First-principles data

| Compound | Symmetry | Case | Functional | Result |
|---|---|---|---|---|
| Sr₄Ti₃O₁₀ | I4/mmm | external pressure of 9 GPa | HSE06 hybrid DFT | calculated smallest direct gap 3.738 eV |
| Cs₆O₂ClBr | Cmmm | with the lattice vectors of Rb₆O₂ClBr | r2SCAN meta-GGA | calculated smallest direct gap 1.282 eV |
| C26H10N4S4 | P-1 | - | HISS+SOC | calculated smallest direct gap 1.040 eV |
| XeF₂ (xenon difluoride) | I4/mmm | [001] axis strained uniaxially by -1.5% | HSE06+D3 | calculated smallest direct gap 4.848 eV; hole effective mass (harmonic mean over directions) 1.761 m0 |
| In₂Al₂PAs₃ | Cmm2 | -3% biaxial strain parallel to (001) | HSE03 | calculated smallest direct gap 1.515 eV |
| Mg₂SnZnO₄ | P2/m | external pressure of 4 GPa | HSE06 hybrid DFT | calculated smallest direct gap 2.069 eV |
| CO₂ (carbon dioxide) | Pbcn | - | r²SCAN+D3(BJ) | calculated smallest direct gap 7.255 eV |
| Pb₃H₄Br₂ | P-3m1 | - | CAM-B3LYP | calculated smallest direct gap 5.175 eV |